Compound, System, Theory, Remark, Result
surface step CpIr(cod)* → CpIr(cyclo[CCH2CH2CHCHCH2CH2CH])* + H* on the Ir(211) surface, "cod: 1,5-cyclooctadiene", RPBE//rev-vdW-DF2, "this method puts whole depositions too far uphill; an adsorbate's ring lies on the surface, and has nearly left its metal", reaction energy with each species adsorbed separately -1.04 eV
reaction Hf(cyclo[CCHCHCHCH])(NH)Cl* → Hf(cyclo[CCHCHCHCH])Cl* + NH* on Hf/N-terminated HfN(100), -, RPBE//rev-vdW-DF2, this method puts whole depositions too far uphill, reaction energy with each species adsorbed separately 1.41 eV
"Si0.5Ge0.5(100)-(2×1), with one Cl on each dimer atom", "etch step Cl(g) → Cl (on its neighbour Si), with none of the surface's bonds parted (the first reaction of Cl• near the Si-Si back bond of (*Ge)(*GeCl)(*Si)SiCl), cell area 1.22 nm²", rev-vdW-DF2//r²SCAN+rVV10, not checked against measurements; its electronic state is in doubt; one random arrangement of the alloy; without the halogen atom's spin-orbit coupling, reaction energy with the separated reactants as the zero of energy -1.72 eV
the reaction CH3CH2CH2CH* → CH3CH2CH2C* + H* on Si-terminated hexagonal MoSi2(10-11), -, RPBE//rev-vdW-DF2, not checked against measurements, reaction energy with each species adsorbed separately 0.49 eV
elementary step NH3* → NH2* + H* on Rh(211) precovered with 1.7 cyclopentadienyl groups per nm², A = 1.78 nm², optB88-vdW//rev-vdW-DF2, not checked against measurements; the search may have missed a lower arrangement of the layer, reaction energy with each species adsorbed separately -0.47 eV
reaction vtms* → Si(CH3)3* + CH2CH* on Al/Cu-terminated η2-CuAl(001) (axes b < c < a), "vtms: vinyltrimethylsilane, SiC5H12", r²SCAN+rVV10//rev-vdW-DF2, not checked against measurements, reaction energy with each species adsorbed separately 0.90 eV
the reaction CHCCHCC* → CHCC* + CHC* on Al/Co-terminated CoAl(110) precovered with 6.6 O per nm², 0.91 nm² cell, rev-vdW-DF2, "not checked against measurements; the layer rearranges into a higher form than its reference, and a lower one may exist", reaction energy with each species adsorbed separately -0.38 eV
bare ZrN(100), "etch step *NH2 + *NH → *N + NH3(g) (NH3 forming from NH2 and a neighbouring NH; once the site has reacted with 3 HF), 1.36 nm² cell", RPBE//r²SCAN+rVV10, not checked against measurements; its electronic state is in doubt; the initial surface may have a lower form, E_rxn to the isolated products 0.22 eV; reaction energy with the adsorbed products as the final state -0.73 eV